Computed values

1. CF4 adsorbed on GaN(0001), with OH on three in four of the top Ga atoms and H2O on the rest, coverage 0.95 per nm², intact: r2SCAN+rVV10 (remark: the slab has an unscreened polarization field; the surface is metastable, as it has a lower form) closest nonbonded contact between adsorbate F and surface H 2.45 Å, largest change in d(C–F) from the free to the adsorbed molecule -0.002 Å